Computed values

| crystal | symmetry | case | functional | remark | result | expt. |
|---|---|---|---|---|---|---|
| ordered Hf0.5Zr0.5N | P-6m2 | neutral v_Hf defect, 36-atom cell | DFT (PBE) | - | density of states within about 0.4 eV of the Fermi level 0.259 states/eV per atom | - |
| NbVO5 | Pmn21 | (100) slab, 9.3 Å film | DFT (PBE) | - | surface energy 0.54 J/m² | - |
| Pb5Sn2S4Se3 | C2 | P_S defect (site 1 of 4), 1 in 8 | r2SCAN meta-GGA | - | calculated gap between filled and empty levels 0.000 eV | - |
| CuGaI4 | I-4 | Sn_Ga defect, 1 in 5 | DFT (PBEsol) | doubtful: it includes the strain energy of another functional's geometry | substitution energy 1.14 eV | - |
| wurtzite AlP | P63mc | (11-20) slab, 15.5 Å film | DFT-LDA | - | calculated band gap 1.81 eV | bulk AlP (cubic, F-43m): band gap = 2.4 eV (298 K) |
| hcp Ru | P63/mmc | (11-20) surface, 9.5 Å film | DFT-LDA | - | calculated band gap 0.00 eV | bulk Ru (hexagonal, P63/mmc): band gap = 0 eV (a metal, no gap) |
| LiAg3I4 | P-43m | - | HSE03 | - | calculated widest gap near the Fermi level 2.863 eV; calculated gap between filled and empty levels 2.863 eV | - |
| InGaNAs | P3m1 | - | RPBE | - | density of states within about 0.2 eV of the Fermi level 0.295 states/eV per atom | - |
| Mn2FeGe | Ama2 | - | rVV10 | - | calculated band gap 0.00 eV | - |
| ordered Mo0.5W0.5N | P-6m2 | - | DFT (PBEsol) | - | lattice constant a 2.849 Å; lattice constant c 11.41 Å | - |
| ordered AlP0.5As0.5 | Cm | - | r2SCAN meta-GGA | - | lattice constant a 13.06 Å; lattice constant b 3.943 Å; lattice constant c 11.14 Å | - |
| Bi2Sb2SeTe5 | C2/m | two-dimensional crystal, 2 layers | PBE+D3(BJ) | - | cleavage energy 0.46 J/m² | - |
| TiNiSi4 | R-3m | Al_Ni defect, 1 in 4 | DFT (PBEsol) | - | lattice constant a 3.669 Å; lattice constant c 23.15 Å; mean distance from the doped site to its 8 nearest neighbours 2.477 Å; change in volume per atom 3.754 % | - |
| Sn | Cmce | (001) surface, 12.9 Å film | MACE-MPA-0 (machine-learned potential) | - | surface energy 0.30 J/m² | Sn (phase not stated): mean surface energy = 0.68 J/m² (at melting point) |
| Cd2P3Cl | C2/c | - | DFT (PBE) | - | shortest distance between two atoms 2.201 Å | - |
| ordered Hg0.5Zn0.5S | P3m1 | (11-20) slab, 3.9 Å film | DFT (PBE) | doubtful: it includes the strain energy of another functional's geometry | surface energy 0.14 J/m² | - |